DFT (r2SCAN) gives lanthanum rhodium palladium germanide (LaRhPdGe2) (space group P4/nmm, tetragonal) a net magnetic moment of 0.00 μB per atom. DFT (r2SCAN) predicts that a neutral Sb vacancy in Pd4InSb (space group Pnma) (Sb-rich) has a formation energy of 2.02 eV.